DFT results

r2SCAN-D4/SMD//B3LYP-D4 run on Si–O bond cleavage in SiF3-OSiH3 (a cluster model of SiO2) by aqueous NH2OH attacking through its O atom, associative pathway, 3 additional explicit waters, etchant concentration 1 mol/L (remark: this method missed its lab check; in ωB97M-V/SMD it lies below a neighboring minimum, so is no barrier from that side) finished: free energy of TS4 (2 hydrogen transfers) relative to the isolated reactants at 25 °C = 1.6 kJ mol⁻¹, Gibbs energy of the hydrogen-transfer transition state TS5 referenced to infinitely separated reactants at 25 °C = 1.8 kJ mol⁻¹
LC-ωPBE-D3(BJ)/SMD//B3LYP-D4 run on Si–N bond cleavage in SiF3-NHSi(NH2)3 (silicon nitride cluster model) via acid hydrolysis with aqueous H3O⁺, associative pathway, 3 additional explicit waters, etchant concentration 1 mol/L (remark: this method missed its lab check) finished: ΔG_TS4 relative to the sum of the isolated reactants (Si-N scission, T = 25 °C) = -24.3 kJ mol⁻¹, G_rel of the product complex (25 °C, reference: infinitely separated reactants) = -68.2 kJ mol⁻¹
r2SCAN-D4/SMD//B3LYP-D4 run on the aqueous cleavage of the Si-O bond of Si(OSiH3)F2-OSiH3 (a cluster model of SiO2) by HF2⁻, 6 further explicit waters, etchant at 1 mol/L, associative path (remark: this method missed its lab check) finished: ΔG_TS4 relative to the sum of the isolated reactants (Si-O scission, T = 25 °C) = 12.0 kJ mol⁻¹, G_rel of the product complex (25 °C, reference: infinitely separated reactants) = -1.7 kJ mol⁻¹